{"formula": "Fe₂Ir₉Rh", "sg": "P4/mmm, tetragonal", "case": "neutral vacancy on the Rh sublattice, 48-site supercell", "xc": "MS0", "remark": "doubtful", "total spin magnetic moment of the cell [Bohr magnetons]": 25.07}
{"formula": "FeGaHfRu", "sg": "F4̄3m, cubic", "case": "(110) face, film thickness 4.3 Å", "xc": "SOGGA", "E_vac − EF [eV]": 4.02}
{"formula": "GeP (germanium phosphide)", "case": "P-site As in a sheet, site fraction 1/18", "xc": "HSEsol", "ionization energy [eV]": 6.04}
{"formula": "rhombohedral barium titanate", "sg": "R3m, rhombohedral", "case": "O-site Ge, site fraction 1/21", "experiment": "undoped BaTiO3 (P4mm): band gap 3.4 eV (bulk)", "xc": "RS-DDH", "computed largest Eg near the Fermi energy [eV]": 2.102, "computed occupied-unoccupied gap [eV]": 2.102, "total spin magnetic moment of the cell [Bohr magnetons]": 2, "largest local spin magnetic moment μ_spin [Bohr magnetons]": 0.708}
{"formula": "CGe₃Si₃Sn", "sg": "Pm, monoclinic", "case": "Ge-site Bi (site 3 of 6), site fraction 1/12", "xc": "BEEF-vdW", "remark": "doubtful: it includes the strain energy of another functional's geometry", "substitution energy E_sub [eV]": 1.47}
{"formula": "C₅Hf₃NbV", "sg": "Imm2, orthorhombic", "case": "(010) face, film thickness 9.0 Å", "xc": "HSE06", "computed energy gap [eV]": 0.00}
{"formula": "Al₃Sr₂Zn", "sg": "Cm, monoclinic", "case": "(010) face, film thickness 7.0 Å", "xc": "HSE06", "remark": "doubtful: it includes the strain energy of another functional's geometry", "E_surf [J/m2]": 0.88}
{"formula": "Cd₂S₃Zn", "sg": "Cm, monoclinic", "case": "S-site Se (site 5 of 6), site fraction 1/18", "xc": "vdW-DF-cx", "computed largest Eg near the Fermi energy [eV]": 1.376, "computed occupied-unoccupied gap [eV]": 1.376}
{"formula": "CsRb3Au4", "sg": "R-3m", "case": "(11-20) surface, 11.5 Å film", "xc": "HSE06", "avg. NN distance rNN [Å]": 3.590, "distance between the top and bottom atomic planes of the slab [Å]": 9.348, "smallest interatomic separation [Å]": 3.544}
{"formula": "ordered ZnSi₀.₅Ge₀.₅P₁.₅Sb₀.₅", "sg": "P1, triclinic", "xc": "r2SCAN+rVV10", "computed energy gap [eV]": 1.01}
{"formula": "VS", "sg": "Pnma", "case": "(010) surface, 4.7 Å film", "xc": "MACE-MPA-0 (machine-learned potential)", "E_surf [J/m2]": 1.05}
{"formula": "KPZn", "sg": "P6₃/mmc, hexagonal", "case": "(112̄0) face, film thickness 6.1 Å", "xc": "HSE06", "computed energy gap [eV]": 1.78}
{"formula": "Ni₃Rh", "sg": "Pm3̄m, cubic", "case": "(111) face, film thickness 8.2 Å", "xc": "HSEsol", "remark": "doubtful", "E_vac − EF [eV]": 4.40}
{"formula": "ordered Sc₂CuGa₀.₅Al₀.₅", "sg": "R3̄m, rhombohedral", "case": "neutral vacancy on the Al sublattice, 32-site supercell", "xc": "r²SCAN", "average DOS within approximately ±0.4 eV of the Fermi level [states/eV per atom]": 0.753}
{"formula": "CGe₄Si₄Sn", "sg": "I4̄m2, tetragonal", "case": "neutral vacancy on the Si sublattice (next to 4 Ge), vs. pure elements, 50 atoms/cell", "xc": "BLYP", "remark": "doubtful: it includes the strain energy of another functional's geometry", "E_form [eV]": -1.41}
{"formula": "Au₃In₂Pd₄", "sg": "C2/m, monoclinic", "case": "(001) face, film thickness 8.3 Å", "xc": "HSE06", "E_vac − EF [eV]": 4.70}